Calculated properties

PBEsol+DMFT run on tetragonal Co₂IrTi in P4/mmm finished: highest long-lived on-site d-electron moment in the paramagnetic (PM) phase = 0.330 μB, max. d-shell μ_inst = 1.588 μB, QP mass enhancement = 1.462
PBEsol+DMFT run on MgRh2In in Fm-3m finished: highest long-lived on-site d-electron moment in the paramagnetic (PM) phase = 0.051 μB, max. d-shell μ_inst = 1.087 μB, QP mass enhancement = 1.138
PBEsol+DMFT run on V5Si in Cmmm, at 3 GPa finished: highest long-lived on-site d-electron moment in the paramagnetic (PM) phase = 0.327 μB, max. d-shell μ_inst = 1.892 μB, QP mass enhancement = 1.292
PBEsol+DMFT run on monoclinic Fe₅Si in C2/m finished: highest long-lived on-site d-electron moment in the paramagnetic (PM) phase = 2.206 μB, max. d-shell μ_inst = 2.530 μB